Computed values

Compound  Space group  Case  observed  Functional  Remark  Result
Pd3In  P63/mmc  (0001) surface, 11.3 Å film  -  DFT-PBEsol  -  vacuum work function 4.89 eV
HfSnSSe3  -  sheet  -  MS1  -  electron affinity (EA) 5.33 eV
Si2Se  -  S_Se center in a sheet, substituted fraction x = 1/16  -  r2SCAN+rVV10  -  electron affinity (EA) 4.66 eV
hexagonal YCuP  P-6m2  (11-20) surface, film thickness 5.8 Å  -  HISS  doubtful: it includes the strain energy of another functional's geometry  surface energy per unit area 1.52 J/m^2
orthorhombic Y3AuZn2Al2Ga  Amm2  -  -  DFT (LDA)  doubtful: it includes the strain energy of another functional's geometry  mixing enthalpy with respect to P-62m Y3AuZn2Al3 and P-62m Y3AuZn2Ga3 -2.840 meV/atom
rhombohedral K4CdBi2  R-3m  neutral V_Cd center, 28 atoms/cell  -  r2SCAN+D4  -  total magnetization of the cell 0.000 μ_B; largest local magnetic moment (spin contribution) 0.000 μ_B
cubic Mg3N2  Ia-3  Ni_Mg center, substituted fraction x = 1/24  -  DFT (LDA)  -  total magnetization of the cell 1.999 μ_B; largest local magnetic moment (spin contribution) 1.215 μ_B
Co2FeAl  Fm-3m  Cu substituting for Co, 1 in 16  -  DFT-HSE06  doubtful: it includes the strain energy of another functional's geometry  energy of substitution -0.34 eV
trigonal AlGeO3  P-31m  (10-10) surface, film thickness 8.4 Å  -  MS-PBEl  -  electron affinity (EA) 3.10 eV
orthorhombic Nb4SeS  Imma  -  -  DFT-r2SCAN  doubtful: it includes the strain energy of another functional's geometry  mixing enthalpy with respect to P4/nmm Nb2Se and P4/nmm Nb2S 3.961 meV/atom
Fe2Co3Pt3  Pmmm  Al substituting for Fe, 1 in 8  -  DFT-PBEsol  -  DOS near EF (about ±0.4 eV) 0.993 states/eV per atom; degree of spin polarisation around EF -34.78 %; total magnetization of the cell 42.74 μ_B; largest local magnetic moment (spin contribution) 2.870 μ_B
Ba2Ru7O18  P-1  Co substituting for Ru (site 3 of 4), 1 in 7  -  DFT-r2SCAN  doubtful  energy of substitution 0.51 eV
rutile MoO2  P42/mnm  (110) surface, 3.5 Å film  MoO2 (P21/c): work function 5.9 eV (photoemission spectroscopy)  DFT-PBEsol  -  vacuum work function 5.68 eV
cubic Fr2AgF6  Fm-3m  -  -  AM05  doubtful: the average over energy may be far from the value at the Fermi level itself, and can even change the other way  DOS near EF (about ±0.4 eV) 0.613 states/eV per atom
V3Cu2  I4/mmm  (001) surface, 6.9 Å film  -  BLYP  -  vacuum work function 3.88 eV
trigonal Bi2Sb4Se3Te6  P3m1  -  -  DFT (LDA)  -  theoretical electronic gap between occupied and empty levels 0.188 eV
Rb2KAt3  P-3m1  (11-20) surface, 5.2 Å film  -  DFT-r2SCAN  -  valence band maximum below the vacuum level 5.46 eV
monoclinic PtCd3Ag  Cm  -  -  PET-OMat-S (machine-learned potential)  -  formation enthalpy -0.16 eV atom⁻¹
rhombohedral Pd2Sn4Sb  R-3m  neutral Sb_Pd center, 28 atoms/cell  -  LAK  -  DOS near EF (about ±0.4 eV) 0.387 states/eV per atom
LaNiGe3  I4mm  Sb substituting for Ge (5-fold site), 1 in 15  -  optB86b-vdW  -  DOS near EF (about ±0.4 eV) 0.314 states/eV per atom
orthorhombic Ge7C  Pmm2  Al_Ge center (site 1 of 5), substituted fraction x = 1/56  -  DFT-PBEsol  -  DOS near EF (about ±0.4 eV) 0.103 states/eV per atom
orthorhombic Ca3SiO  Imma  Ti_Ca center (11-fold site), x_Ti = 16.7%  -  DFT-PBEsol  doubtful: the moment doesn't fit the electron count, so bands are partly filled on this k-mesh  total magnetization of the cell 1.73 μ_B; largest local magnetic moment (spin contribution) 0.818 μ_B
Rb3RhF6  P-3m1  -  -  DFT-PBEsol  -  formation enthalpy -2.33 eV atom⁻¹
monoclinic ScInAlN3  C2/c  (0 1 0) surface, film thickness 14.0 Å  -  DFT (LDA)  -  vacuum work function 4.96 eV